Compound, Symmetry, Case, Functional, Remark, Result, measured
aluminum niobate, "I41/a, No. 88", -, revPBE, -, harmonic mean of the directional hole effective masses 1.069 m₀, -
cotunnite (lead chloride), "Pnma, No. 62", (001) in-plane biaxial strain of +4.5%, r2SCAN, doubtful, CBM effective mass 0.95 m₀, -
C2HgPbTi4, "P-6m2, No. 187", (11-20) in-plane biaxial strain of -0.5%, revPBE, -, density of states N(E) averaged over approximately E_F ± 0.2 eV 0.390 states/eV per atom, -
MoReS3Se, P3m1, +3% uniaxial strain along [1-100], PBE+D3(BJ), -, ⟨ε_⊥⟩ -0.667 %, -
Ni4GeSi3, Pm, +0.75% uniaxial strain along [001], LDA, -, lattice parameter a 5.086 angstrom; unit-cell edge length b 3.353 angstrom; lattice parameter c 5.563 angstrom; ρ 6.855 g/cm3; mean distance to the closest neighbouring atom 2.256 angstrom; shortest Ni–X distance (X in the first shell) 2.235 angstrom, -
Mn2Co2N, Cmmm, -, PBEsol, -, density of states N(E) averaged over approximately E_F ± 0.2 eV 0.740 states/eV per atom; spin polarisation in the vicinity of the Fermi level 22.62 %; largest on-site spin moment 2.522 Bohr magnetons, -
ordered Sn0.25Si0.75, "P3m1, No. 156", +1.2% [1-100] uniaxial strain, r2SCAN, -, "elastic strain energy 1.421 meV/atom; uniaxial stress (+ tensile, − compressive) 1.627 GPa", -
rutile titanium dioxide, "P42/mnm, No. 136", -, PBEsol, without LO-TO splitting, highest Γ-point phonon frequency 795 cm-1, "highest zone-centre phonon = 826 cm⁻¹ (rutile, Raman-active B2g mode)"
ordered ZnSe0.5S0.25Te0.25, "Pm, No. 6", (010) in-plane biaxial strain of -1.5%, HSE06@PBE, -, calculated E_g (direct) 1.890 eV, -
Co3Ni3W2, "Pmmm, No. 47", -, optB86b-vdW, -, density of states at the Fermi level 1.141 states/eV per atom, -
GePb, "F-43m, No. 216", -, PET-OMat-S (machine-learned potential), -, ΔE_f 0.25 eV/atom, -
AgMnO2, "P63/mmc, No. 194", -, PET-OMat-S (machine-learned potential), without LO-TO splitting, highest Γ-point phonon frequency 554 cm-1, -
Ga2GeTe4, "I-4m2, No. 119", -, LDA, -, density of states N(E) averaged over approximately E_F ± 0.2 eV 0.627 states/eV per atom, -
CdO2Pb, "P21/m, No. 11", -, PBE+D3(BJ), -, ρ 7.651 g/cm3; mean distance to the closest neighbouring atom 2.229 angstrom; lattice parameter a 5.353 angstrom; unit-cell edge length b 4.007 angstrom; lattice parameter c 7.158 angstrom; β (conventional cell) 96.25 °, -
AlBiGaSb, "P3m1, No. 156", (0001) in-plane biaxial strain of -0.75%, PET-OMat-S (machine-learned potential), -, elastic strain energy 1.043 meV/atom; avg. in-plane stress (+ = tension) -0.703 GPa, -
silicon disulfide, "I-42d, No. 122", constrained to the GeS2 lattice, PBEsol+SOC, -, calculated bandgap energy 3.16 eV, -